Simulation summary

Formula; Symmetry; Functional; Result
MnCo4Ge6; #121; r2SCAN meta-GGA; "states at the Fermi level per eV per atom of its element (Mn 3d) 0.13; states at the Fermi level per eV per atom of its element (Co 3d) 0.45; states at the Fermi level per eV per atom of its element (Ge 4s) 0.022; states at the Fermi level per eV per atom of its element (Ge 4p) 0.14"
MgCoSi; #129; r2SCAN meta-GGA; "states at the Fermi level per eV per atom of its element (Co 3d) 0.54; states at the Fermi level per eV per atom of its element (Si 3p) 0.35"
MgTi5N6; C2/m; r2SCAN meta-GGA; "states at the Fermi level per eV per atom of its element (Ti 3d) 0.67; states at the Fermi level per eV per atom of its element (N 2p) 0.099"
Cr2FeC; Pnma; r2SCAN meta-GGA; "states at the Fermi level per eV per atom of its element (Cr 3d) 0.65; states at the Fermi level per eV per atom of its element (Fe 3d) 0.74; states at the Fermi level per eV per atom of its element (C 2p) 0.11"